Calculated properties

amorphous indium-zinc oxide (1:3 In:Zn), Zn atom (bonded to 4 O; 3.70 Å from the defect) at an O vacancy (charge 0; the missing O was bonded to 2 In and 1 Zn; nearest metals Zn at 1.6 Å, In at 1.9 Å, In at 2.3 Å, Zn at 2.7 Å and Zn at 3.1 Å) / r²SCAN (remark: such values missed their lab check; a learned potential made the glass; it may ionize in a larger cell; the sign means little, as η is near 1) / ⁶⁷Zn quadrupolar coupling constant C_Q: -14.0 MHz / quadrupolar asymmetry parameter η_Q: 0.99
the gas-phase dissociation SiOCl(OH) → SiOCl + OH / ωB97M-V//ωB97X-D3(BJ) (remark: not checked against measurements) / bond dissociation energy (BDE) at 0 K: 5.25 eV
bare bixbyite-type Y₂O₃(111), ligand transfer O* + Hacac → O-H* + acac*, which hands acac to a top Y atom (originally bonded to 5 O), 1.94 nm² cell / r²SCAN+rVV10 / d_O-Y (new bond, product): 2.39 angstrom / d_H-O (new bond, product): 0.97 angstrom
single Pd atom on freestanding 1H-WSe₂ monolayer with one Se vacancy in the top Se layer, where it lands from above / r²SCAN+rVV10 / QTAIM charge of Pd: -0.30 e / Hirshfeld-partitioned spin magnetization on Pd: 0.00 μ_B / spin moment of the whole cell (N↑ − N↓): 0 μ_B / shortest Pd-W distance: 2.64 angstrom
a free-standing (111) film of 5 cation layers cut from polar orthorhombic (Pca21) ZrO2, polar axis c, 1×2 cell, with 1 × (O²⁻ added on the positive face and O²⁻ taken off on the negative face) per 92 Å² cell / r²SCAN+rVV10 (remark: not checked against measurements) / mean cation q_Bader (cation layer 1 from the +P face): 2.64 e / mean cation q_Bader (cation layer 2 from the +P face): 2.67 e / mean cation q_Bader (cation layer 3 from the +P face): 2.68 e / mean cation q_Bader (cation layer 4 from the +P face): 2.68 e / mean cation q_Bader (cation layer 5 from the +P face): 2.64 e
the reaction NH3* → NH2* + H* on Si-terminated C49-TiSi2(021) (axes a < c < b) / rev-vdW-DF2 / breaking N-H bond distance at the TS: 1.33 angstrom / TS imaginary mode frequency with a frozen slab (absolute value): 1185 cm^-1 / q_Bader(ads) at the TS: -0.40 e / zero-point energy correction to the forward activation energy: -0.17 eV
sapphire (alumina), Ir interstitial defect, net spin 0 μB at charge +3 and 1 μB at charge +2, in a metastable form at charge +3 / HISS (remark: the same atoms are lower as another defect; such values missed their lab check) / Franck–Condon energy E_FC in final charge state +3, from the ground-state geometry of initial charge state +2: 2.04 eV / dimensionless Huang–Rhys coupling constant S for the defect relaxing in charge state +3 from its charge +2 geometry: 27 / ħω_eff, charge state q = +3, along the +3/+2 configuration coordinate: 70 meV / Franck–Condon energy E_FC in final charge state +2, from the ground-state geometry of initial charge state +3: 2.05 eV / dimensionless Huang–Rhys coupling constant S for the defect relaxing in charge state +2 from its charge +3 geometry: 30 / ħω_eff, charge state q = +2, along the +3/+2 configuration coordinate: 63 meV
H₂S on a fluorinated bixbyite In₂O₃(111) slab with 3.4 F in bridging sites per nm², coverage 0.56 per nm², reacted: split into SH (on In) and H (on O), 1 S-H bond opened / ωB97M-V//r²SCAN+rVV10 (remark: not checked against measurements; other products may be lower) / reactive adsorption energy relative to the gas-phase molecule (negative = exothermic): -1.07 eV
CH₂C(CH)O/Pt(111) / rev-vdW-DF2 / Bader net charge Q_ads: -0.12 e / work function change upon adsorption at one adsorbate per 1.29 nm²: 0.17 eV / highest harmonic wavenumber of the adsorbate: 3004 cm^-1
(100) face of bare copper, ordered monolayer of the thiol C12H23F3S (R-SH → RS* + ½ H2, R = 12,12,12-trifluorododecyl), 3.94 molecules per nm², 1 per cell / r²SCAN+rVV10 on rev-vdW-DF2 geometries (remark: not checked against measurements; without the metal adatoms that real thiolates bind) / SAM formation energy per molecule vs the unfunctionalized surface and gas-phase precursor (negative if exothermic): -2.78 eV
gas-phase dissociative ionization e⁻ + GaF3(thf) → GaF3⁺ + THF + 2 e⁻, thf: tetrahydrofuran / B2GP-PLYP-D3(BJ)//ωB97X-D3(BJ) (remark: not checked against measurements) / 0 K thermochemical threshold energy: 15.55 eV
amorphous Zr2Al2O7, reaction Al-O + HF → Al-F + H-O of one molecule with one Al-O bond, at one 1.85 Å bond picked as typical, with the attacked Al bonded to 6 O, and the leaving O to 2 Al and 1 Zr at angles of 111° and 114° to the bond, before the molecule comes / r²SCAN+rVV10 (remark: a learned potential made the glass) / attacked-Al Bader charge: 2.52 e / AIM charge on the departing oxygen atom: -1.57 e
polar orthorhombic (Pca21) ZrO₂ with Nd on 12.5% of the cation sites and compensating vacancies on 3.12% of the O sites, stress-free, one quasi-random Zr28Nd4O62 cell, single domain, axis 1 the long one and 3 along the polarization as counted from fluorite / r²SCAN (remark: not checked against measurements; the polar phase is strongly distorted) / d33: 0.7 pm/V / d31: -0.2 pm/V / d32: -1.8 pm/V / d15: 3.2 pm/V / d24: 12.8 pm/V / d33,f with in-plane substrate clamping, along c: -0.03 pm/V
Al3Ti (I4/mmm), free-standing 0.46 nm thick (112) film, D022 structure, 2 atomic layers / RPBE on rescaled r²SCAN geometries (remark: not checked against measurements) / energy per atom relative to the bulk crystal at 0 K: 0.548 eV atom⁻¹ / effective surface energy γ_eff at 0 K (excess energy per nominal area): 1.25 J m-2
decomposition of adsorbed RuH(PF₂)₂(PF₃)₂ to adsorbed RuH(PF₂)(PF₃)₂ and adsorbed PF₂ on the Ru(0001) surface / harmonic transition-state theory on optB88-vdW//rev-vdW-DF2 (remark: the same calculation in rev-vdW-DF2 missed its lab check on barriers; a bond is so stretched that an adsorbate may be little more than its pieces; the saddle has no imaginary mode on a rigid slab; the path may not begin at the reactant's pose) / log10 of the forward rate constant in s⁻¹ at 200 °C: 10.8 / log10 of the forward rate constant in s⁻¹ at 300 °C: 11.1 / log10 of the forward rate constant in s⁻¹ at 400 °C: 11.3
Ti_Si defect 4.9 Å beneath the Ni/Si-terminated (111) surface of NiSi, axes b < a < c / rev-vdW-DF2 (remark: this method missed its lab check on pure metals) / substitution energy E_sub (Ti on the Si site, elemental solid reference states): 0.54 eV
CCHCHCHC on Al/Ni-terminated NiAl(110) with 8.5 preadsorbed O atoms/nm², 0.94 nm² cell / rev-vdW-DF2 (remark: the layer rearranges into a higher form than its reference, and a lower one may exist) / Bader net charge Q_ads: -2.14 e / Δφ on adsorption: -0.69 eV / highest harmonic wavenumber of the adsorbate: 3093 cm^-1
polar orthorhombic (Pca21) Hf0.5Zr0.5O2 with Ge on 3.12% of the cation sites and Ti on 3.12% of the cation sites, stress-free, one quasi-random Hf15Zr15GeTiO64 cell, single domain, axis 1 the long one and 3 along the polarization as counted from fluorite / r²SCAN+rVV10 (remark: not checked against measurements) / d33: -2.6 pm/V / d31: -6.6 pm/V / d32: -2.5 pm/V / d15: -6.1 pm/V / d24: 9.3 pm/V / d33,f with in-plane substrate clamping, along c: -4.90 pm/V
6-cation-layer free-standing (0001) slab of hexagonal wurtzite AlN (P63mc), 2×2 cell, with 4 × (F⁻ added on the positive face and H⁺ added on the negative face) per 33 Å² cell / LDA on r²SCAN+rVV10 geometries (remark: not checked against measurements; unsure, as the film's gap is nearly or fully closed in r2SCAN+rVV10; sensitive to the arrangement of H) / vacuum level difference between the polar faces (positive minus negative): 5.19 eV
short-circuited W(110)/Hf₀.₅Zr₀.₅O₂(001)/W(110) capacitor with a polar Pca2_1 film, 8 cation planes thick, ordered alloy, bcc W strained to fit the film, abrupt single-domain model, polarization counted from cubic fluorite, with 1/6 O removed for each outermost cation at its top interface, polarized away from the top interface / PBEsol with a finer k-mesh on r²SCAN+rVV10 geometries (remark: not checked against measurements; includes any change in the interface's reconstruction) / reduction energy of the stoichiometric interface (relative to O₂ at 0 K, uncorrected): 4.13 eV per O removed
a-InGaZnO (In:Ga:Zn = 2:1:3), In atom (with a share of the trapped electrons; neighbours O at 2.05, 2.27, 2.29 and 2.58 Å; nearest metal Zn at 2.59 Å; 4.78 Å from the defect) at an O vacancy holding one H (charge -1; as H on metal; the missing O was bonded to 2 In and 2 Zn; nearest metals Zn at 1.9 Å, In at 1.9 Å, Zn at 2.3 Å, In at 2.6 Å and Zn at 3.7 Å) / r²SCAN (remark: such values missed their lab check, which had only other elements; a learned potential made the glass; it may ionize in a larger cell; metals trap two of the electrons, and in HSE06 such forms are almost never as stable as charge +1) / ¹¹⁵In C_Q: -494 MHz / quadrupolar asymmetry parameter η_Q: 0.45
gas-phase reaction TiCp(OMe)3 → Ti(OMe)3 + Cp / a collision-limit estimate on ωB97M(2)//PBE0-D3(BJ) (remark: not checked against measurements) / upper bound on log10(k∞/s⁻¹) at 200 °C: -11.7 / upper bound on log10(k∞/s⁻¹) at 300 °C: -5.8 / upper bound on log10(k∞/s⁻¹) at 400 °C: -1.7
gas-phase reaction [La(NHtBu)3]2 → 2 La(NHtBu)3 / ωB97M-V//PBE0-D3(BJ) (remark: not checked against measurements) / dissociation enthalpy ΔH at 298 K: 222.0 kJ/mol / G(products) − G(reactants) at 298 K and 1 bar: 163 kJ/mol / G(products) − G(reactants) at 500 K and 1 bar: 120 kJ/mol / G(products) − G(reactants) at 700 K and 1 bar: 77 kJ/mol
a-InGaZnO (In:Ga:Zn = 1:3:6), Zn atom (bonded to 4 O; 2.79 Å from the defect) at an O vacancy holding one H (charge -1; as H on metal; the missing O was bonded to 1 In and 2 Zn; nearest metals Zn at 1.8 Å, In at 2.1 Å, Zn at 2.8 Å, Zn at 2.8 Å and Zn at 3.0 Å) / LAK on r²SCAN geometries (remark: such values missed their lab check; a learned potential made the glass; it may ionize in a larger cell; metals trap two of the electrons, and in HSE06 such forms are almost never as stable as charge +1) / ⁶⁷Zn quadrupolar coupling constant C_Q: 17.6 MHz